r2SCAN meta-GGA run on SrLaNiRuO6(100) surface [Pc, no. 7] (remark: may be polar) finished: surface energy γ = 1.38 J m⁻²
r2SCAN meta-GGA run on ThCr2Si2C(001) surface [P4/mmm, no. 123] finished: surface energy γ = 1.89 J m⁻²
r2SCAN meta-GGA run on Sc3Al(10-11) surface [P6_3/mmc, no. 194] finished: surface energy γ = 1.48 J m⁻²
r2SCAN meta-GGA run on NaAgGa6(101) surface [P4/mmm, no. 123] finished: surface energy γ = 0.69 J m⁻²
DFT (PBEsol) run on CaNi2Ge2(102) surface [I4/mmm, no. 139], non-spin-polarized finished: surface energy γ = 1.26 J m⁻²
r2SCAN meta-GGA run on GaTaBr8(001) surface [Cmcm, no. 63] finished: surface energy γ = 0.04 J m⁻²
r2SCAN meta-GGA run on Zr3Rh5 [Cmcm], (221) surface finished: surface energy γ = 2.11 J m⁻²
r2SCAN meta-GGA run on double perovskite strontium nickel molybdate(001) surface [I4/m, no. 87] finished: surface energy γ = 1.25 J m⁻²
r2SCAN meta-GGA run on Hf2ZrIrN [Cmcm], (011) surface finished: surface energy γ = 2.17 J m⁻²
r2SCAN meta-GGA run on Y2Ni4GaSi3(113) surface [P-4m2, no. 115], non-spin-polarized finished: surface energy γ = 1.76 J m⁻²
r²SCAN+rVV10 run on Al2Se5(10-1) surface [C2/m, no. 12] finished: surface energy γ = 0.16 J m⁻²
r2SCAN meta-GGA run on Sc3Hf2N4(31-2) surface [C2/m, no. 12] finished: surface energy γ = 1.47 J m⁻²
r2SCAN meta-GGA run on Zn3TeSe2(010) surface [Cc, no. 9] finished: surface energy γ = 0.34 J m⁻²
r2SCAN meta-GGA run on La2Pt4Ga3(010) surface [Cmce, no. 64] finished: surface energy γ = 1.10 J m⁻²
r2SCAN meta-GGA run on Cu2CdSnTeS3(001) surface [Cm, no. 8] (remark: may be polar) finished: surface energy γ = 0.78 J m⁻²
r2SCAN meta-GGA run on UNi8 [I4/mmm], (110) surface, no spin finished: surface energy γ = 2.23 J m⁻²